Computed values

1. MnRh$_2$In (space group P4/mmm), cadmium substitutional on indium, under -1% of biaxial strain in the (001) plane, 1 in 8: PBEsol+DMFT largest screened d-shell local moment in the paramagnetic phase 3.874 Bohr magnetons, largest instantaneous d-shell moment m$_{inst}$ 3.994 Bohr magnetons
2. (100)-oriented Ta$_2$NbGe$_2$ surface (space group P4/mbm), 6.8 Å film: PBEsol+DMFT largest screened d-shell local moment in the paramagnetic phase 0.137 Bohr magnetons, largest instantaneous d-shell moment m$_{inst}$ 1.736 Bohr magnetons, mass enhancement m*/m 1.037
3. Mg$_4$RhAg$_3$ (space group P4/mmm): PBEsol+DMFT largest screened d-shell local moment in the paramagnetic phase 0.026 Bohr magnetons, largest instantaneous d-shell moment m$_{inst}$ 0.944 Bohr magnetons, mass enhancement m*/m 1.022
4. rock salt NbC (space group Fm$\bar{3}$m), selenium substitutional on carbon, 1 in 16: PBEsol+DMFT largest screened d-shell local moment in the paramagnetic phase 0.049 Bohr magnetons, largest instantaneous d-shell moment m$_{inst}$ 1.663 Bohr magnetons
5. TaNi$_5$ (space group P$\bar{1}$): PBEsol+DMFT largest screened d-shell local moment in the paramagnetic phase 0.111 Bohr magnetons, largest instantaneous d-shell moment m$_{inst}$ 1.030 Bohr magnetons, mass enhancement m*/m 1.478
6. (001)-oriented TiAl$_8$ surface (space group I4/mmm), 3.9 Å film: PBEsol+DMFT largest screened d-shell local moment in the paramagnetic phase 0.367 Bohr magnetons, largest instantaneous d-shell moment m$_{inst}$ 1.738 Bohr magnetons, mass enhancement m*/m 1.133
7. Sc$_2$IrCo (space group Fm$\bar{3}$m), neutral scandium vacancy, 32-atom cell: PBEsol+DMFT largest screened d-shell local moment in the paramagnetic phase 0.315 Bohr magnetons, largest instantaneous d-shell moment m$_{inst}$ 1.474 Bohr magnetons
8. TiS$_3$ (space group P2$_1$/m), lead substitutional on sulfur (site 3 of 3), 1 in 24: PBEsol+DMFT largest screened d-shell local moment in the paramagnetic phase 0.319 Bohr magnetons, largest instantaneous d-shell moment m$_{inst}$ 1.501 Bohr magnetons